{"formula": "GaTaO4", "sg": "Cmmm, no. 65", "xc": "DFT (PBEsol)", "ΔHf [eV per atom]": -2.5}
{"formula": "SrNiPd4As3", "sg": "Cmcm, no. 63", "xc": "DFT (r2SCAN)", "ΔHf [eV per atom]": -0.6}
{"formula": "Mg2(BH4)F3", "sg": "R-3", "xc": "r²SCAN+rVV10", "ΔHf [eV per atom]": -1.8}
{"formula": "DyMg7", "sg": "Im-3m", "xc": "DFT (PBE)", "ΔHf [eV per atom]": 0.0}
{"formula": "Na2CrO3", "sg": "Cmc21, no. 36", "xc": "r²SCAN+U", "ΔHf [eV per atom]": -2.0}
{"formula": "In2Te2Se", "sg": "Imm2, no. 44", "xc": "r²SCAN+rVV10", "ΔHf [eV per atom]": -0.5}
{"formula": "CaAl2ThO6", "sg": "Pmc21", "xc": "hybrid DFT (HSE06)", "ΔHf [eV per atom]": -3.4}
{"formula": "Ca2SbN3", "sg": "C2/m, no. 12", "xc": "DFT (r2SCAN)", "ΔHf [eV per atom]": -0.7}